Computed values

* OH-terminated α-cristobalite SiO$_2$(101) with 4.9 single Si-OH groups per nm², band of the O-H stretch of weakly hydrogen-bonded OH bonded to Si (the higher in wavenumber of 2 such; 2 modes per cell) at the reacting site before the step O-H* + Hf(MeCp)2Me(OMe) → O-Hf(MeCp)Me(OMe)* + MeCpH, 1.6 nm² cell: rev-vdW-DF2 (remark: such values missed their lab check in r2SCAN+rVV10) intensity-weighted ⟨ν̃_harm⟩ 3622 cm^-1